According to r²SCAN+rVV10, tetragonal (P42/nmc) HfO2 with Nd on 6.25% of the cation sites and compensating vacancies on 1.56% of the O sites (clamped to the polar phase's (111) plane at 0% biaxial strain, in its own lowest orientation, one quasi-random Hf30Nd2O63 cell) (remark: the tetragonal cell is distorted, and is tetragonal only on average) has an average Bader charge per Nd atom of 2.22 e, an average Bader charge per Hf atom of 2.73 e and an average Bader charge per O atom of -1.37 e. According to r²SCAN+rVV10, Nd-doped, O-deficient tetragonal ZrO2 (P42/nmc) with Nd on 6.25% of cation sites and compensating vacancies on 1.56% of O sites (stress-free, one quasi-random Zr30Nd2O63 cell) has an average Bader charge per Nd atom of 2.22 e, an average Bader charge per Zr atom of 2.69 e and an average Bader charge per O atom of -1.35 e. According to r²SCAN+rVV10, vacancy-compensated Nd-doped HfO2 in the antipolar Pbca structure, 18.8% Nd on cation sites, 4.69% V_O on O sites (stress-free, one quasi-random Hf26Nd6O61 cell) (remark: the antipolar phase is strongly distorted) has an average Bader charge per Nd atom of 2.19 e, an average Bader charge per Hf atom of 2.72 e and an average Bader charge per O atom of -1.38 e.